DFT results

| Crystal | Space group | Case | Functional | Remark | Energy relative to the P-3m1 structure [meV/atom] |
|---|---|---|---|---|---|
| ScSe | P6<sub>3</sub>mc | - | DFT-LDA | doubtful: it includes the strain energy of another functional's geometry | 346.0 |
| ReRu | Pm-3m | - | LAK | doubtful: it includes the strain energy of another functional's geometry | 505.2 |
| SnSi2 | Fm-3m | - | DFT (PBE) | doubtful: it includes the strain energy of another functional's geometry | 539.2 |
| BiTe | P6<sub>3</sub>/mmc | - | DFT-LDA | doubtful: it includes the strain energy of another functional's geometry | 368.2 |
| Y<sub>2</sub>O<sub>3</sub> | P6/mmm | initial symmetry P-62m | MACE-MPA-0+D3(BJ) (machine-learned potential) | - | 210.9 |
| TiTa | R-3m | - | PET-OMAD-S (machine-learned potential) | - | 5.76 |
| SnP | F-43m | - | DFT (r2SCAN) | doubtful: it includes the strain energy of another functional's geometry | 255.1 |
| ordered CdSe<sub>0.5</sub>Te<sub>0.5</sub> | R3m | - | DFT (PBE) | - | -106.8 |
| BiSe | P63mc | - | GFN1-xTB (tight binding) | - | 446.6 |
| CuI | Fm-3m | - | PET-OMat-S (machine-learned potential) | doubtful: it includes the strain energy of another functional's geometry | 221.7 |
| Na<sub>2</sub>NiO<sub>2</sub> | P2<sub>1</sub>/m | - | DFT (PBEsol) | - | -281.2 |
| zinc-blende Si<sub>0.5</sub>Sn<sub>0.5</sub> | - | - | DFT (PBEsol) | doubtful: it includes the strain energy of another functional's geometry | -94.11 |
| CuAl<sub>3</sub> | P4/mmm | - | DFT (PBE) | doubtful: it includes the strain energy of another functional's geometry | -68.06 |
| Au<sub>3</sub>In | P-6m2 | - | DFT-LDA | doubtful: it includes the strain energy of another functional's geometry | 3.59 |
| SbTe | Fm-3m | - | PET-OMAD-S (machine-learned potential) | - | 93.75 |
| Li<sub>2</sub>AgF<sub>3</sub> | C2/m | - | DFT (r2SCAN) | doubtful: it includes the strain energy of another functional's geometry | 72.01 |
| ordered Hg<sub>0.5</sub>Zn<sub>0.5</sub>Se | R3m | - | PET-OMat-S (machine-learned potential) | doubtful: it includes the strain energy of another functional's geometry | -112.1 |
| La<sub>2</sub>O<sub>3</sub> | P6/mmm | initial symmetry P-62m | DFT (r2SCAN) | doubtful: it includes the strain energy of another functional's geometry | 262.8 |
| CdMnTe<sub>2</sub> | R3m | - | DFT (r2SCAN) | not the ground state; doubtful: it includes the strain energy of another functional's geometry | -127.4 |
| alpha-NiS | - | initial symmetry P63/mmc | MACE-MPA-0 (machine-learned potential) | - | 0.00 |
| ZrTa | Pm-3m | - | DFT (PBE) | doubtful: it includes the strain energy of another functional's geometry | -38.29 |
| Ce<sub>2</sub>HfO<sub>6</sub> | Immm | - | revPBE | doubtful: it includes the strain energy of another functional's geometry | 8.23 |
| ordered Sc<sub>0.5</sub>Al<sub>0.5</sub>N | Pna2<sub>1</sub> | - | TPSS | doubtful: it includes the strain energy of another functional's geometry | 39.42 |